Task: estimate the r2SCAN+rVV10 result for an N atom (in C10H31N5Ta, which has no bond to the surface; bonded to H, 2 C and Ta; donating an H bond to O) of reacted Ta(NMe2)5 (turned into C10H31N5Ta (with H from the slab, with no bond to the surface)) on β-Si₃N₄(0001) (6.0 OH/nm², 6.0 NH/nm²) (coverage 0.67 × 10¹⁴ cm⁻²) (remark: the surface is metastable, as it has a lower form; other products may be lower).
Answer: nitrogen–hydrogen bond length 1.06 Å, shortest N–C bond length 1.47 Å, maximum N–C bond length 1.48 Å, nitrogen–tantalum bond length 2.32 Å, hydrogen-bond distance from the donated H to the O acceptor 1.62 Å and vertical position with respect to the top non-H surface atom prior to adsorption 2.4 Å

Task: estimate the r2SCAN+rVV10 result for an N atom (bonded to 2 H and C) of intact adsorbed aniline on clean silicon (111) surface with its 2×2 adatom–rest-atom reconstruction (coverage 0.65 × 10¹⁴ cm⁻²) (remark: the real surface's full reconstruction is left out).
Answer: nitrogen–hydrogen bond length 1.01 Å, nitrogen–carbon bond length 1.38 Å and vertical position with respect to the top non-H surface atom prior to adsorption 2.3 Å

Q: What does r2SCAN+rVV10 give for an N atom (bonded to 3 H, and to Cu of the surface) of intact adsorbed NH3 on pristine copper (100) substrate (coverage 0.99 × 10¹⁴ cm⁻²)?
A: The nitrogen–hydrogen bond length is 1.02 Å, the interatomic distance of the N-Cu bond (adsorbate to substrate) is 2.07 Å and the vertical position with respect to the top non-H surface atom prior to adsorption is 2.2 Å.